Computed values

Task: estimate the DFT-PBEsol result for B1 RbH.
Answer: me* 0.46 m_e

Task: estimate the PBE0@PBE result for trigonal ordered WSe1.5Te0.5 in P3m1 (at 8 GPa).
Answer: calculated band-gap energy 1.48 eV

Q: What does optB88-vdW give for hexagonal NbMoS4 in P-6m2 (-0.75% uniaxial strain along [11-20])?
A: The calculated band-gap energy is 0.00 eV.

Q: What does PET-MAD-S 1.6 (machine-learned potential) give for rhombohedral B5AlN6 in R3 (+2% uniaxial strain along [0001])?
A: The mean atomic volume is 6.7 Å3/atom.

Q: What does DFT-PBEsol give for rhombohedral ZnAuAlO4 in R3m (at 16 GPa)?
A: The mean atomic volume is 10.5 Å3/atom.

Task: estimate the DFT-PBEsol result for tetragonal Sr3Ru2O7 (-1.5% uniaxial strain along [110]).
Answer: N(E) within ~0.4 eV of EF 0.559 states/eV per atom, spin polarization near the Fermi level -0.13 % and applied uniaxial stress (σ > 0 for tension) -0.524 GPa

Q: What does DFT-PBE give for tetragonal Sr2MnFeO6 in P4/mmm?
A: The formation energy is -2.12 eV per atom.

Q: What does DFT-PBE give for tetragonal Fe2Co2N in P4/mmm?
A: The N(E) within ~0.2 eV of EF is 0.891 states/eV per atom, the spin polarization near the Fermi level is -54.82 % and the largest on-site spin moment is 2.212 Bohr magnetons.